First-principles data

Formula, Case, Functional, Remark, Result
"Ge(100)-(2×1) slab, one OH plus one H per dimer, every OH on the same row side, after Cl substitution of 2.3 OH per square nanometre", 1.28 nm² cell, r²SCAN+rVV10, from a provisional projection, "avg. ICOHP (Ge–Ge back bonds, intact), before modification, surface Ge binding 1 added Cl -5.09 eV; post-modification mean ICOHP of surviving Ge-Ge back bonds at surface Ge bonded to 1 added Cl -5.02 eV"
low-density non-crystalline InGaZnO₄ (mass density 5.24 g/cm³), "O atom (neighbours Zn at 1.91 Å (which has 3 O), Ga at 1.91 Å (3 O), Zn at 1.92 Å (4 O), Zn at 2.11 Å (4 O); 2.74 Å from the defect) at an O vacancy (charge 0; the missing O was bonded to 1 In, 1 Ga and 1 Zn; nearest metals In at 1.4 Å, Ga at 1.4 Å, Zn at 2.6 Å, Zn at 3.4 Å and Zn at 3.5 Å), 1 eV broadening, energy scale calibrated to ZnO's measured peak", LAK with a full core hole on r²SCAN geometries, not checked against measurements; a learned potential made the glass, O K-edge σ_abs at peak 1 of 4 0.99 Mb; maximum cross-section σ_max of O K-edge absorption peak 2 of 4 0.86 Mb; peak absorption cross section σ_peak at the oxygen K edge (3rd peak out of 4) 0.53 Mb; maximum cross-section of the 4th of 4 peaks in the O K-edge absorption spectrum 0.41 Mb
gaseous [AlI3]2, name: aluminium triiodide dimer, G0W0@ωB97X-D3(BJ)//ωB97X-D3(BJ), -, "EB of occupied level 1 (numbered from the HOMO, degenerate levels grouped) 9.7 eV"
I adsorbed on free-standing single-layer 2H-MoSe₂, -, DFT-HSE06, not checked against measurements, binding energy of the free neutral atom to the sheet (positive if bound) 0.37 eV
"*N₂H₄ → *NH₂NH + *H on CO*-precovered Ir(111), 7.8 CO* nm⁻²", 1.03 nm² cell, r²SCAN+rVV10//rev-vdW-DF2, "the same calculation in rev-vdW-DF2 missed its lab check on clean surfaces' barriers; the layer rearranges into a higher form than its reference, and a lower one may exist; any barrier to entering the layer is left out", apparent activation energy relative to the gas-phase reactant -0.88 eV
"α-Al₂O₃(0001) (hydroxylated, bridging OH: 15.3 nm⁻²)", "band of the bend of OH bonded to two Al (the 2nd highest in wavenumber of 4 such; 2 modes per cell) at the reacting site before the step Ru(chd)(CO)3 → Ru(chd)(CO)2* + CO (chd = 1,3-cyclohexadiene), 1.4 nm² cell", rev-vdW-DF2, not checked against measurements, IIR per cell (E ⊥ surface) 8.0 km/mol
the reaction Pt(CH3)2(cod)* + O* → Pt(cyclo[CH2CH2CHCHCH2CHCHCH])(CH3)2* + OH* on Pt(111), "cod: 1,5-cyclooctadiene", harmonic transition-state theory on RPBE//rev-vdW-DF2, -, "log10 k_fwd (s⁻¹ per site, unit coverages) at 200 °C 3.8; log10 k_fwd (s⁻¹ per site, unit coverages) at 300 °C 5.5; log10 k_fwd (s⁻¹ per site, unit coverages) at 400 °C 6.8"
rhombohedral LaAlO₃, "O monovacancy, net spin 0 μB at charge +2 and 1 μB at charge +1", DFT-r2SCAN, "from an extrapolated curve; such barriers missed their lab check, and real ones can be far lower", classical electron capture barrier at charge +2 from the configuration coordinate diagram 0.05 eV
tetragonal rutile SnO₂, "N substitutional on O, net spin 2 μB at charge +3 and 1 μB at charge +2", DD-r²SCAN, it has rearranged away from the named sites; one charge is never the lowest (negative U), (3+/2+) thermodynamic transition level above the valence band edge 1.30 eV; (3+/2+) thermodynamic transition level below the conduction band edge 2.69 eV
amorphous In-Zn oxide (In:Zn = 1:1), "O atom (bonded to 2 In and 1 Zn; to 3 In and 1 Zn without the defect; 3.95 Å from the defect) at an O vacancy with one H 2.0 Å away (charge -1; as H on metal; the missing O was bonded to 3 In and 1 Zn; the metals nearest to the vacant site are Zn at 1.5 Å, In at 2.0 Å, In at 2.3 Å, In at 2.8 Å and In at 3.0 Å)", HSE06 on r²SCAN geometries, "such values missed their lab check; a learned potential made the glass; it may ionize in a larger cell; metals trap two of the electrons, and in HSE06 such forms are almost never as stable as charge +1", ¹⁷O C_Q 5.08 MHz
CaF2(111), "reaction Ca* + TMEDA(g) → Ca(TMEDA)* (TMEDA = tetramethylethylenediamine) at a top Ca atom (originally bonded to 7 F), 1.52 nm² cell", ωB97M-V//r²SCAN+rVV10, not checked against measurements, reaction energy of ligand uptake -1.00 eV
"strontium and tantalum co-doped tetragonal-phase HfO₂ (P42/nmc), at 3.12% and 6.25% of cation sites, respectively", "stress-free, one quasi-random Hf29Ta2SrO64 cell", r²SCAN+rVV10, "the tetragonal cell is distorted, and is tetragonal only on average", average Bader charge of Ta 3.03 e; average Bader charge of Hf 2.74 e; average Bader charge of Sr 1.59 e; average Bader charge of O -1.36 e